Calculated properties

Y4Pd3Cu (space group Pmm2, No. 25), neutral yttrium-site vacancy (V_Y) (next to 1 Cu and 6 Pd), supercell size: 32 atoms, reference: pure elements by DFT-PBEsol => defect formation energy 3.32 eV